{"formula": "amorphous Al2O3 with 7.2 OH groups/nm²", "case": "O atom (bonded to C and Ti, and to Al of the surface; O-C 1.45 Å, O-Ti 1.95 Å, O-surface Al 1.84 Å) of intact adsorbed Ti(OiPr)4, coverage 0.45 per nm²", "xc": "PBEsol ΔSCF on r2SCAN+rVV10 geometries", "remark": "its lab check passed, but had no case like this; one small patch, and a learned potential made the glass; the surface is metastable, as it has a lower form; a bond of the surface opens", "O 1s BE (vs. E_vac of the adsorbate-free surface, one-point calibration to experiment) [eV]": 537.45, "O 1s relative binding energy (substrate line set to zero) [eV]": 1.41}
{"formula": "aminated monoclinic HfO2(001), with 3.8 bridging NH2 and 3.8 bridging OH per nm²", "case": "surface O atom (bonded to Hf, and to C of the adsorbate; accepting an H bond from O; 0.6 Å above the adsorbate-free surface's top heavy atom) beside reacted hexafluorobutadiene (split into C4F5 (on O) and F (on Hf)), coverage 0.95 per nm²", "xc": "PBEsol ΔSCF on r2SCAN+rVV10 geometries", "remark": "its lab check passed, but had no case like this; the surface is metastable, as it has a lower form; other products may be lower", "O 1s BE (vs. E_vac of the adsorbate-free surface, one-point calibration to experiment) [eV]": 535.72, "O 1s relative binding energy (substrate line set to zero) [eV]": 0.91}
{"formula": "OH-terminated α-cristobalite SiO2(101) bearing 4.9 single Si–OH groups per square nanometer", "case": "surface O atom (bonded to Si, and to Si of the adsorbate; 0.3 Å below the adsorbate-free surface's top heavy atom) beside the adsorbed product of the step O-SiHMe2* + O3 → O-SiMe2(OOOH)* (earlier: SiH2Me2 binds at O-H and loses H as H2), coverage 0.61 per nm²", "xc": "HSE06 ΔSCF on r2SCAN+rVV10 geometries", "remark": "its lab check passed, but had no case like this; the product may have lower forms", "O 1s BE (vs. E_vac of the adsorbate-free surface, one-point calibration to experiment) [eV]": 537.64, "O 1s relative binding energy (substrate line set to zero) [eV]": -0.32}
{"formula": "hydroxylated monoclinic ZrO2 (-111) facet with 4.5 μ-OH groups per nm²", "case": "surface O atom (bonded to H and Zr, and to Hf of the adsorbate; 0.2 Å above the adsorbate-free surface's top heavy atom) beside intact adsorbed Hf(MeCp)2Me(OMe), coverage 0.75 per nm²", "xc": "HSE06 ΔSCF on r2SCAN+rVV10 geometries", "remark": "its lab check passed, but had no case like this", "O 1s BE (vs. E_vac of the adsorbate-free surface, one-point calibration to experiment) [eV]": 535.79, "O 1s relative binding energy (substrate line set to zero) [eV]": 1.15}